DFT results

With HSE06, we obtain for the (11-20) surface of LaYS2 (R-3m) (3.9 Å film) a calculated band gap E$_{g}$ of 0.00 eV.
Calculations on a (110)-oriented LiTaCoAl surface (F$\bar{4}$3m) (film thickness 16.6 Å) with HSE06 yield a calculated band gap E$_{g}$ of 0.00 eV.
With PBEsol, we obtain for a (010)-oriented ScMoB$_{2}$ surface (Amm2) (film thickness 9.7 Å) a calculated band gap E$_{g}$ of 0.00 eV.
Calculations on Mg$_{2}$Al$_{2}$S$_{3}$Te$_{2}$ (P$\bar{3}$m1) with sX-LDA yield a calculated band gap E$_{g}$ of 2.62 eV.
Calculations on a (11$\bar{2}$0)-oriented NbW$_{4}$Mo surface (P3m1) (film thickness 9.0 Å) with HSE06 yield a calculated band gap E$_{g}$ of 0.00 eV.
Calculations on ordered YSc$_{0.5}$In$_{0.5}$N$_{2}$ (Pmm2) with r2SCAN yield a calculated band gap E$_{g}$ of 0.99 eV.
Calculations on a (110)-oriented Ti$_{5}$Pd surface (P4/mmm) (film thickness 4.1 Å) with HSE12s yield a calculated band gap E$_{g}$ of 0.00 eV.
With HSE06, we obtain for Sr$_{2}$La$_{3}$ScSn$_{2}$O$_{12}$ (R3) a calculated band gap E$_{g}$ of 5.55 eV.
With HSE06, we obtain for the (100) surface of ZrNiSi (Imm2) (5.9 Å film) a calculated band gap E$_{g}$ of 0.00 eV.
Calculations on the (10-10) surface of Ti2Pt3Cu3 (R32) (6.1 Å film) with r2SCAN yield a calculated band gap E$_{g}$ of 0.00 eV.
With r2SCAN+SOC, we obtain for the (11-20) surface of La2SbSe (R-3m) (4.4 Å film) a calculated band gap E$_{g}$ of 0.00 eV.
Calculations on MgYLuNi$_{9}$ (R3m) with HSE06 yield a calculated band gap E$_{g}$ of 0.00 eV.
With HSE06, we obtain for a (100)-oriented SrZnOTe surface (Cmc2$_{1}$) (film thickness 8.5 Å) a calculated band gap E$_{g}$ of 3.14 eV.
Calculations on a (100) film of HfZrSn2S8 (about 12 Å thick, with Se for the outermost S) with optB88-vdW yield a calculated band gap E$_{g}$ of 0.24 eV.
With HSE06, we obtain for Mg$_{2}$NiO$_{3}$ (P$\bar{3}$m1) a calculated band gap E$_{g}$ of 5.09 eV.
With PBEsol+DMFT, we obtain for a (110)-oriented VMnFeAl surface (F$\bar{4}$3m) (film thickness 8.0 Å) a calculated band gap E$_{g}$ of 0.00 eV.
When Ag3Sn (Pmmn) is measured, the band gap is 0 eV (a metal, no gap). With AM05, we obtain for ε-Ag3Sn (Pmmn) a calculated band gap E$_{g}$ of 0.00 eV.
Calculations on ZrTiWTe$_{6}$ (P312) with rev-vdW-DF2 yield a calculated band gap E$_{g}$ of 0.00 eV.
Calculations on V$_{3}$Se$_{4}$ (C2/m) with HSE06 yield a calculated band gap E$_{g}$ of 0.00 eV.
Calculations on ordered Na$_{0.75}$Li$_{0.25}$O (Cm) with HSE06 yield a calculated band gap E$_{g}$ of 4.07 eV.
With HISS+SOC, we obtain for a (11$\bar{2}$0)-oriented Ni$_{2}$Ga$_{2}$Al surface (P$\bar{3}$m1) (film thickness 6.0 Å) a calculated band gap E$_{g}$ of 0.00 eV.
With PBEsol, we obtain for CoPtNi$_{3}$Al$_{3}$ (P4mm) a calculated band gap E$_{g}$ of 0.00 eV.
With HSE06, we obtain for a (10$\bar{1}$0)-oriented La$_{2}$Cu$_{6}$P$_{3}$ surface (P$\bar{6}$2m) (film thickness 6.2 Å) a calculated band gap E$_{g}$ of 0.00 eV.
Calculations on MoAsP (P1) with HSE06 yield a calculated band gap E$_{g}$ of 0.00 eV.
With HSE06+D3, we obtain for a sheet of ScSCl (Pmmn) (1 layer) a calculated band gap E$_{g}$ of 3.23 eV.
Calculations on a (11$\bar{2}$0)-oriented CdZn$_{2}$S$_{2}$Te surface (P3m1) (film thickness 6.1 Å) with WC yield a calculated band gap E$_{g}$ of 1.96 eV.
Calculations on Na$_{2}$AgI$_{3}$ (C2/m) with DD-RSH-CAM yield a calculated band gap E$_{g}$ of 4.24 eV.
Calculations on a (100)-oriented ordered AgIn$_{0.5}$Ga$_{0.5}$SeTe surface (C2) (film thickness 6.2 Å) with r2SCAN+D4 (remark: doubtful: the cells may differ in a second way, such as a distortion that only some of them made, so their differences needn't come from the stated change) yield a calculated band gap E$_{g}$ of 1.15 eV.
Calculations on a (100)-oriented Y$_{4}$NbN$_{5}$ surface (I4) (film thickness 11.2 Å) with HSE12s+SOC yield a calculated band gap E$_{g}$ of 0.00 eV.
With r2SCAN+rVV10, we obtain for ordered Hf$_{0.25}$Ti$_{0.75}$TaCr (P2/m) a calculated band gap E$_{g}$ of 0.00 eV.
Calculations on a (001)-oriented Ba$_{2}$GaSe surface (Cmcm) (film thickness 9.1 Å) with TASK yield a calculated band gap E$_{g}$ of 0.00 eV.
With r2SCAN, we obtain for a (010)-oriented Ag$_{5}$Al surface (Cmmm) (film thickness 6.0 Å) a calculated band gap E$_{g}$ of 0.00 eV.